- Ga DB backed by three N atoms near the interface of SiO2 with the polar faces of GaN, 0.7 Å into the GaN from interface 1, the Ga face, (0001), of GaN against SiO2, total charge 0, reaction: among the atoms of Ga-H + HCl, a step that breaks Ga-H and O-H and forms Ga-Cl and H-H: DFT-HSE06 (remark: one path at one site in one model; not checked against measurements) energy of the initial state relative to the neutral passivated site alone and HCl in the gas -0.20 eV, energy of the final state relative to the neutral passivated site alone and HCl in the gas -0.29 eV